Computed values

compound	space group	case	method	remark	result
InP (indium monophosphide)	No. 216	constant hydrostatic P = 8 GPa, tension ∥ [111], other σij relaxed, σ and ε referenced to the state under P alone	r2SCAN	-	tensile stress (true) at 1% extension 1.22 GPa; tensile stress (true) at 2.5% extension 3.09 GPa; tensile stress (true) at 5% extension 6.28 GPa; tensile stress (true) at 7.5% extension 9.53 GPa; tensile stress (true) at 10% extension 12.7 GPa; tensile stress (true) at 12.5% extension 15.6 GPa
non-crystalline In–Ga–Zn oxide with [In]:[Ga]:[Zn] = 1:1:4	-	Ga atom (bonded to 4 O; 3.14 Å from the defect) at an O vacancy holding one H (charge -1; as H on metal; the missing O was bonded to 2 Ga and 1 Zn; nearest metals Ga at 1.8 Å, Zn at 1.9 Å, Ga at 2.7 Å, Ga at 3.1 Å and Ga at 3.4 Å)	HSE06 on r2SCAN geometries	such values missed their lab check; a learned potential made the glass; it may ionize in a larger cell; metals trap two of the electrons, and in HSE06 such forms are almost never as stable as charge +1	⁷¹Ga NMR quadrupolar coupling parameter C_Q -9.8 MHz
F replacing O in the TiN(001)/m-HfO2(010)/TiN(001) stack with 3.7 additional O per square nanometre	-	in monoclinic HfO2, 10.0 Å from the outermost electrode layer at interface 1, site with 3 Hf nearest neighbours, areal density 9.4×10¹³ cm⁻²	HSE06	one site in one model; includes a wider rearrangement of the stack; not checked against measurements	E_f(EF,electrode) relative to molecular F2 and molecular O2 0.08 eV
Sr-doped polar orthorhombic ZrO2 (Pca2₁) with Sr on 3.12% of cation sites and charge-compensating vacancies on 1.56% of O sites	-	(001) film, biaxial strain ε = +2%, one Zr31SrO63 quasirandom cell, lowest-lying unconstrained +P to −P path found, 32 f.u.	r2SCAN	not checked against measurements; the path passes a structure below both polar states; its saddle is one of uniform reversal	energy barrier for polarization reversal 14.0 meV per formula unit
isolated neutral Te–Re atom pair	-	pair energy minus the sum of the isolated-atom energies, lowest state found	scalar-relativistic Hartree-Fock	not checked against measurements	interaction energy at a separation of 0.4 Å 8446.9 eV; interaction energy at a separation of 0.45 Å 5852.5 eV; interaction energy at a separation of 0.5 Å 4191.8 eV; interaction energy at a separation of 0.6 Å 2311.3 eV; interaction energy at a separation of 0.7 Å 1330.7 eV; interaction energy at a separation of 0.8 Å 790.6 eV
β-trisilicon tetranitride	-	(P_Si–B_Si) defect complex, charge -1, spin 1/2, about C1 symmetry, nucleus: Si with 4 N at 1.72 to 1.74 Å, 3.15 Å from the atom with the most spin	r2SCAN on HSE06 geometries	this charge is never the stable one	∫(ρ↑ − ρ↓) dV over the atom's Voronoi cell 0.028 electrons
electron-induced loss of a singly charged oxygen cation from gas-phase RhOF leaving neutral RhF and 2 free electrons	-	-	CCSD(T)//ωB97X-D3(BJ)	not checked against measurements; a large triples correction	Eth (thermochemical, 0 K) 17.80 eV
gaseous TaCl3⁻	-	quartet, anion of: tantalum trichloride	ωB97X-D3(BJ)	a ground state's spin is unsure	ω_harm (mode 1 of 6, numbered by increasing wavenumber) 45 cm^-1; ω_harm (mode 2 of 6, numbered by increasing wavenumber) 70 cm^-1; ω_harm (mode 3 of 6, numbered by increasing wavenumber) 72 cm^-1; ω_harm (mode 4 of 6, numbered by increasing wavenumber) 318 cm^-1; ω_harm (mode 5 of 6, numbered by increasing wavenumber) 330 cm^-1; ω_harm (mode 6 of 6, numbered by increasing wavenumber) 330 cm^-1
Ga2O3 in the amorphous phase	-	Ga atom (with a share of the trapped electrons; neighbours O at 1.93, 1.93 and 1.94 Å; nearest metal Ga at 2.46 Å; 1.14 Å from the defect) at an O vacancy (charge 0; the missing O was bonded to 3 Ga; nearest metals Ga at 1.1 Å, Ga at 1.7 Å, Ga at 2.6 Å, Ga at 3.1 Å and Ga at 3.5 Å)	r2SCAN	such values missed their lab check; a learned potential made the glass	⁷¹Ga NMR quadrupolar coupling parameter C_Q -16.2 MHz; quadrupole asymmetry parameter η 0.54
Si–N bond cleavage in Si(OH)3-NH2 (silicon nitride cluster model) via acid hydrolysis with aqueous H3O⁺	-	2 added explicit waters, c(etchant) = 1 mol/L, along the associative path	ωB97M-V/C-PCM//B3LYP-D4	this method missed its lab check; the change with temperature is unreliable; ωB97M-V's Si-N barriers are far below those from measured etch rates	log10 k (Eyring, per bond, k in s⁻¹, 80 °C, 1 M etchant) 7.6; log10 k (Eyring, per bond, k in s⁻¹, 160 °C, 1 M etchant) 8.7
bare Mo(110) surface	-	inhibitor layer of 1,3-diisopropylimidazol-2-ylidene (bound by IiPr → C9H15N2* + ½ H2), in-plane cell area 1.54 nm²	r2SCAN+rVV10	this method missed its lab check on layers' densities and losses	coverage-dependent reaction energy per added molecule (0 to 0.7 molecules per nm²) -3.70 eV; coverage-dependent reaction energy per added molecule (0.7 to 1.3 molecules per nm²) -3.32 eV; coverage-dependent reaction energy per added molecule (1.3 to 2 molecules per nm²) -1.81 eV
Y4PdGa12	No. 229	after r2SCAN structural relaxation	r2SCAN + SOC + Boltzmann transport with a constant relaxation time	the same calculation in r2SCAN missed its lab check on Hall coefficients for a constant mean free path	ordinary Hall effect (OHE) coefficient at 295 K (weak field, negative for electrons) 4.04 ×10⁻¹⁰ m³/C